A C atom (in a molecule with no bond to the surface; bonded to H and 2 C; one of 2 alike) of intact adsorbed pyrrole on amorphous SiO2 with a surface OH density of 4.1 nm⁻² (adsorbed at an areal density of 0.69/nm²) was studied in PBEsol ΔSCF on r2SCAN+rVV10 geometries (remark: its lab check passed, but had no case like this; one small patch, and a learned potential made the glass; the surface is metastable, as it has a lower form), where its BE(C 1s) relative to E_vac of the surface prior to adsorption (single-line experimental calibration) equals 290.10 eV. Within DD-r2SCAN, a pair made of an interstitial carbon atom and a substitutional aluminum atom in elemental silicon (lowest-energy configuration for each charge state) is found to have an algebraically smallest eigenvalue of Pij, the elastic dipole tensor, in the 0 charge state (positive if the crystal expands) of -4.1 eV, a P2 (q = 0), elastic dipole tensor eigenvalue with P1 ≤ P2 ≤ P3 (positive for expansion) of 9.9 eV and a largest principal value of the elastic dipole tensor in charge state 0 (positive for lattice expansion) of 15.8 eV. lone tungsten atom on a free-standing one-layer h-BN membrane with a 21.8° pentagon/heptagon tilt grain boundary of the N-N bonded type was studied in RPBE on r2SCAN+rVV10 geometries (remark: the same calculation in r2SCAN+rVV10 missed its lab check), where its binding energy at the most stable site, relative to the free atom (positive = bound) equals 3.02 eV and its most favourable site energy, adatom on the perfect sheet taken as zero equals -3.14 eV. electron ionization of gaseous Rh(CO)(N2) with neutral loss of Rh(N2) to leave CO⁺ and 2 free electrons was studied in B2GP-PLYP-D3(BJ)//ωB97X-D3(BJ) (remark: not checked against measurements), where its 0 K thermochemical threshold energy equals 16.29 eV. Interstitial Pd in Si2ON2 (Cmc21) (in the growth that favours it most, with chemical potentials relative to the elements of -0.25 eV for Pd) was studied in r2SCAN with HSE06 band edges (remark: a lower state may be missing; an unsure finite-size correction; not checked against measurements), where its formation energy at the VBM for charge state +2 equals -0.03 eV, its formation energy at the VBM for charge state -3 equals 21.03 eV and its formation energy at the VBM for charge state -4 equals 27.33 eV. Within r2SCAN, monoclinic P21/c ZrO2 with 6.25% La substitution on the cation sublattice and, on the O sublattice, 1.56% charge-compensating plus 1.56% uncompensated vacancies (fully relaxed, single Zr30La2O62 SQS) (remark: not checked against measurements) is found to have a calculated bandgap (counting any defect levels) of 0.6 eV. Within r2SCAN, an In atom (bonded to 5 O; 3.38 Å from the defect) at an O vacancy holding one H (charge -1; as H on metal; the missing O was bonded to 2 In and 1 Zn; nearest metals In at 1.8 Å, In at 1.8 Å, Zn at 2.0 Å, Ga at 3.0 Å and Ga at 3.4 Å) in amorphous InGaZnO4 cooled from the melt at 3 K/ps (remark: such values missed their lab check, which had only other elements; a learned potential made the glass; metals trap two of the electrons, and in HSE06 such forms are almost never as stable as charge +1) is found to have a C_Q (e²qQ/h) of ¹¹⁵In of -395 MHz and an EFG tensor asymmetry of 0.57. the gas-phase reaction SbCl2(hmds) → SbCl2 + hmds (hmds: bis(trimethylsilyl)amido) was studied in a collision-limit estimate on PBE0-D3(BJ) (remark: not checked against measurements), where its upper bound on log10(k∞/s⁻¹) at 200 °C equals -11.8, its upper bound on log10(k∞/s⁻¹) at 300 °C equals -6.1 and its upper bound on log10(k∞/s⁻¹) at 400 °C equals -2.1. An In atom (bonded to 5 O and 1 H; to 6 O without the defect; 2.00 Å from the defect) at interstitial H (charge -1; as H on metal; nearest metals In at 1.9 Å, In at 2.0 Å, In at 2.2 Å, Zn at 2.9 Å and In at 3.5 Å) in amorphous 5:1:6 indium-gallium-zinc oxide was studied in HSE06 on r2SCAN geometries (remark: such values missed their lab check, which had only other elements; a learned potential made the glass; usually not the lowest form at this charge; includes a lasting rearrangement of the glass; the sign means little, as η is near 1), where its C_Q (e²qQ/h) of ¹¹⁵In equals 220 MHz. Within rev-vdW-DF2 on r2SCAN+rVV10 geometries, the reaction Mg-O + HF → Mg-F + H-O of one molecule with one Mg-O bond in a-MgSiO3 (at one 2.02 Å bond picked for a low product, with the attacked Mg bonded to 5 O, and the leaving O to 1 Si and 2 Mg at angles of 91° and 137° to the bond) (remark: not checked against measurements; a learned potential made the glass; other bonds change too; the search is unsure in glasses with a metal; counted from a lower form of the glass) is found to have an E(pre-reaction complex) − E(empty glass) − E(free molecule) of -0.97 eV. a free-standing (110) film of 8 cation layers cut from monoclinic (P21/c) HfO2 (with 3 × (O added as a peroxide) on each face per 38 Å² cell) was studied in r2SCAN+rVV10 (remark: not checked against measurements; the k-mesh can miss a band edge), where its two-surface average ionization energy (IE) equals 7.05 eV, its mean electron affinity of the two faces equals 3.41 eV and its calculated bandgap (counting any surface states) equals 3.6 eV. dissociative electron attachment to gas-phase CdCl2 yielding CdCl⁻ + Cl was studied in B2GP-PLYP-D3(BJ)//ωB97X-D3(BJ) (remark: not checked against measurements), where its 0 K thermochemical threshold energy equals 1.45 eV.